Computed values

1. S-vacancy–H complex near the interface of h-BN on a single MoS2 layer, within 1L MoS2, 1.5 Å away from interface no. 1: HSE06+D3(BJ) (remark: one site in one model) M_tot (spin) for charge state -1 2 μ_B, shortest bond distance from the H atom, to a neighbouring Mo, charge state -1 2.038 Å, IAO-based partial atomic charge on H at total charge -1 -0.20 e, largest atomic Hirshfeld spin population, on Mo, charge state -1 0.65 μ_B
2. amorphous In-Zn mixed oxide with a molar In-to-Zn ratio of 1:3, In atom (bonded to 5 O at 2.09 to 2.22 Å), sample 7, generated by quenching, no defect introduced: r2SCAN with semicore states (remark: such values missed their lab check, which had only other elements; a learned potential made the glass) C_Q (e²qQ/h) of ¹¹⁵In 177 MHz
3. polar orthorhombic hafnium oxide (Pca2_1), yttrium–carbon defect pair (YHf–CO), charge state +1, 3-fold coordinated O site, C1 symmetry: HSE06 at r2SCAN's lattice average C–O bond length over 2 bonds to the defect C 1.496 Å
4. a-InGaZnO (In:Ga:Zn = 3:2:1), Zn atom (bonded to 4 O at 1.94 to 2.04 Å), sample 6, generated by quenching, no defect introduced: r2SCAN with semicore states (remark: such values missed their lab check; a learned potential made the glass) ⁶⁷Zn NMR quadrupolar coupling parameter C_Q -10.0 MHz
5. AlN:Zn,Ge (16.7 and 16.7 cat%, respectively), layered hexagonal structure with the layers fixed flat, fully relaxed, single Al32Zn8Ge8N48 SQS: r2SCAN+rVV10 effective coordination number around N 4.3, average bond distance of N to its bonded neighbors 1.947 Å
6. (0001)-oriented wurtzite-phase ZnO, surface-hydroxylated to 5.6 bridging OH groups/nm², surface O atom (bonded to Zn, and to Si of the adsorbate; accepting an H bond from O; 0.6 Å above the adsorbate-free surface's top heavy atom) beside reacted SiH3(NiPr2) (split into C6H16NSi (on O) and H (on Zn)), coverage 0.92 × 10¹⁴ cm⁻²: r2SCAN on r2SCAN+rVV10 geometries (remark: the slab has an unscreened polarization field; other products may be lower) ground-state q_Bader(O) -1.51 e, O Bader charge (core-hole state, incl. hole charge) -0.88 e
7. A-type lanthanum oxide, strontium–hafnium defect pair (SrLa–HfLa), charge 0, on the O site with 4 La at 2.37 to 2.45 Å, atom: Sr with 7 O at 2.43 to 3.02 Å, part of the defect: r2SCAN ΔSCF (remark: such values missed their lab check, which had only other elements) ΔEB(Sr 3d) relative to Sr_La (q = -1) 0.33 eV, Sr 3d initial-state CLS vs. Sr_La (q = -1) 0.32 eV, final-state screening term in ΔEB(Sr 3d) relative to Sr_La(q = -1) 0.01 eV
8. polar orthorhombic (Pca21) Hf0.5Zr0.5O2 with Sr on 3.12% of the cation sites and compensating vacancies on 1.56% of the O sites, Zr16Hf15SrO63 SQS supercell, one configuration, matched to the polar phase's (111) plane at +3% biaxial strain, own lowest-energy orientation: r2SCAN+rVV10 effective coordination number around O 3.2, average bond distance of O to its bonded neighbors 2.147 Å
9. Si (Fd-3m) doped with 1.56 at.% substitutional Ti (7.7×10²⁰ cm⁻³), without spin-orbit coupling, periodic arrangement of neutral dopant atoms, undoped bulk r2SCAN cell dimensions: LAK on r2SCAN geometries (remark: not checked against measurements) no. of free carriers per dopant (host conduction or valence band) 0.00
10. reaction SiH3CH3* → CH3* + SiH3* on Si-terminated IrSi(011) (axes b < a < c) precovered with 8.9 CH3 per nm², cell cross-section 1.57 nm^2: harmonic transition-state theory on rev-vdW-DF2 (remark: this method missed its lab check on clean surfaces' barriers; the layer rearranges into a lower form than its reference; the layer has a lower arrangement that the search missed; the barrier may be too high, as the path starts above the reactants' lowest state; counts from the reactant's rearranged layer; the top may be too high, as its layer is in a higher form than the reactant's; the barrier may be too low, as DFT didn't follow the whole path) log10 k_fwd (s⁻¹) at 200 °C -17.6, log10 k_fwd (s⁻¹) at 300 °C -12.3, log10 k_fwd (s⁻¹) at 400 °C -8.6
11. SrTiO3-based perovskite alloy with 1 Ca on the Sr sublattice and 1 Hf on the Ti sublattice per 8 formula units, monodomain at 0 K and constant strain, one unstressed quasi-random configuration, SG P1, pseudocubic lattice parameters a ≤ b ≤ c: LDA (remark: the same calculation in r2SCAN+rVV10 missed its lab check; the perovskite cell's tilts and polarity may come from its cation order; a very soft mode makes the permittivity uncertain along one axis; functionals disagree over twofold along one direction; the cell is polar, so this may be a frozen ferroelectric's response; omits the quantum motion that keeps real SrTiO3 non-polar) mean zero-frequency dielectric permittivity ε(0) 342, static dielectric constant along a 189, total (electronic + ionic) dielectric constant along b 101, static permittivity parallel to the c axis 740
12. amorphous form of InGaZnO4, In atom (neighbours O at 2.07, 2.12, 2.13, 2.16 and 2.18 Å; nearest metal Zn at 3.19 Å; 4.91 Å from the defect) at an O vacancy holding one H (charge 0; as H on metal; the missing O was bonded to 2 In and 1 Zn; nearest metals In at 2.0 Å, In at 2.0 Å, Zn at 2.2 Å, Ga at 2.9 Å and Ga at 3.0 Å): HSE06 on r2SCAN geometries (remark: not checked against measurements; a learned potential made the glass; it may ionize in a larger cell; this method's Ga and In couplings were 30 to 70% too small in two measured radicals; the isotropic part lacks core polarization; this form is never the stable one in HSE06) A_iso(¹¹⁵In) 48.7 MHz, weakest principal hyperfine coupling to the indium-115 nucleus 46.7 MHz, ¹¹⁵In hyperfine coupling tensor principal component (intermediate in magnitude) 47.1 MHz, ¹¹⁵In hyperfine coupling tensor principal component (largest in magnitude) 52.5 MHz
13. theta-Al2O3 (C2/m), Hf on Al's site next to interstitial H, in its lowest form at each charge: DD-r2SCAN (remark: the supercell may bias an open shell's anisotropy; not checked against measurements) P_min (q = -1, EF at VBM), lowest principal value of the elastic dipole tensor Pij (P > 0 for expansion) 18.4 eV, middle eigenvalue of the elastic dipole tensor, charge state -1, EF at the valence band maximum (positive for lattice expansion) 22.2 eV, maximum principal elastic dipole, charge -1, EF − E_VBM = 0 (positive for expansion) 24.0 eV
14. Ta4N5 (I4/m), iridium substituting for nitrogen (IrN), most stable of the symmetry-inequivalent sites, chemical-potential limits from the pure elements or the onset of spontaneous vacancies, other compounds neglected: optB86b-vdW on r2SCAN geometries (remark: not checked against measurements) Ir impurity formation energy in the Ta-rich limit, referenced to bulk Ir 1.93 eV, Ir impurity formation energy in the N-rich limit, referenced to bulk Ir 3.97 eV
15. Ru(0001)/OsAl(110) junction between hcp Ru and CsCl-type OsAl, bottom → top, 10:5 surface cells, ε_max = 2.4%, close-packed rows ∥: PBEsol + SOC + Landauer transport (remark: the same calculation in r2SCAN missed its lab check on sharp joins of pure metals; an idealized interface) resistance-area product 1.06 fΩ m², mean electron reflectivity seen from the lower Ru 65.6 %, mean reflection probability, electrons incident from upper OsAl 54.2 %, G/A (Landauer) 0.5679 ×10¹⁵ S/m²
16. bare In0.5Ga0.5As(110), C atom (bonded to 3 H and C) of intact adsorbed acetic acid, coverage 0.69 per nm²: r2SCAN ΔSCF on r2SCAN+rVV10 geometries (remark: its lab check passed, but had no case like this; the alloy is an ordered stand-in) C 1s core ionization energy (relative to the vacuum level of the surface with no adsorbate, calibrated using one experimental peak) 290.75 eV
17. cubic yttrium oxide (Ia-3), hafnium–aluminum defect pair (HfY–AlY), charge +1, on the Y site with 6 O at 2.25 to 2.33 Å and the Y site with 6 O at 2.28 Å, atom: Al with 4 O at 1.81 to 1.91 Å, part of the defect: r2SCAN ΔSCF (remark: such values missed their lab check, which had only other elements) ΔEB(Al 2p) relative to Al_Y (q = 0) 0.40 eV, Al 2p initial-state CLS vs. Al_Y (q = 0) 0.39 eV, final-state screening term in ΔEB(Al 2p) relative to Al_Y(q = 0) 0.01 eV
18. the aqueous cleavage of the Si-N bond of Si(CH3)(OH)2-NHSiH3 (a cluster model of SiCN) by F⁻ with NH4⁺, 3 further explicit waters, etchant at 1 mol/L, its parts already together, associative path: PBE0-D3(BJ)/SMD//B3LYP-D4 (remark: this method missed its lab check; ωB97M-V's Si-N barriers are far below those from measured etch rates) Gibbs free energy barrier at 25 °C (largest rise from the reactants or any preceding minimum) 60.4 kJ/mol, log₁₀(k_TST/s⁻¹) per bond (25 °C, [preassociated etchant] = 1 M) 2.2
19. wurtzite aluminum nitride, vacancy–lithium defect pair (VN–LiAl), charge +2, spin 1/2, about Cs symmetry, nucleus: Al with 4 N at 1.89 to 1.90 Å, 2.87 Å from the atom with the most spin: DD-PBE0 on HSE06 geometries (remark: the isotropic part lacks core polarization) isotropic hyperfine parameter a for ²⁷Al 8.23 MHz, axial part b of the aluminum-27 hyperfine interaction (A∥ = A_iso + 2b) 0.43 MHz
20. O in-diffusion at Co/Si-terminated CoSi2(110), most weakly bound O adatom at a coverage of 4.9 atoms/nm² (4 per cell), the rest remaining adsorbed, from its most stable surface site to its most stable subsurface site within 2.15 Å of the surface: r2SCAN+rVV10 on rescaled rev-vdW-DF2 geometries (remark: not checked against measurements) effective barrier for the overall process, ZPE not included 3.01 eV
21. bilayer of WSiGeN4 (N-Si-N-W-N-Ge-N from the bottom) on WSiGeN4 (N-Ge-N-W-N-Si-N from the bottom) in AbBcBbA BcCaCcB stacking, stacking notation starts at the bottom, capitals mark anions: optB86b-vdW (remark: not checked against measurements) interlayer gap Δz between the interfacial atomic planes 2.981 Å, potential step (top vacuum minus bottom vacuum) 170.6 mV, interlayer shear mode frequency in the rigid-layer approximation 14.8 cm⁻¹, layer-breathing mode (LBM) frequency for rigid layers 25.9 cm⁻¹, avg. ESP at upper-layer atoms minus avg. ESP at lower-layer atoms 167.1 mV
22. a single Co adatom on Rh(111) under 1.5% of biaxial tension: transition-state theory on r2SCAN+rVV10 with PBEsol's prefactor (remark: not checked against measurements; the slab's magnetism may be an artefact) jump rate per path along the easiest diffusion direction at 25 °C 1.3e+10 s⁻¹, jump rate per path along the easiest diffusion direction at 100 °C 3.9e+10 s⁻¹, jump rate per path along the easiest diffusion direction at 250 °C 1.4e+11 s⁻¹
23. amorphous In-Zn mixed oxide with a molar In-to-Zn ratio of 1:5, O atom (neighbours Zn at 1.95 Å (which has 4 O), Zn at 1.98 Å (4 O), In at 2.13 Å (5 O), In at 2.28 Å (5 O); 2.48 Å from the defect) at an O vacancy (charge 0; the missing O was bonded to 2 In and 2 Zn; nearest metals Zn at 1.7 Å, In at 1.9 Å, In at 2.3 Å, Zn at 2.3 Å and Zn at 2.9 Å): HSE06 ΔSCF on r2SCAN geometries (remark: not checked against measurements; a learned potential made the glass; it may ionize in a larger cell) O 1s core-level shift (CLS) from the mean O binding energy in the pristine film 0.17 eV
24. arsenic substituted on a Si site at the CSL interface between C54-type TiSi2(001) and N-terminated wurtzite AlN(000-1), one solute in every 0.79 nm², 4:9 surface cells coincident, 0.1° twist, AlN lattice strained by 2.5% and 1.9%, axes ordered from a (shortest) to c (longest): GGA-PBEsol (remark: not checked against measurements; an idealized interface, with no sites tried inside the AlN) E_seg at the most stable segregation site, relative to a substitutional site in bulk TiSi2 (negative if bound) -0.17 eV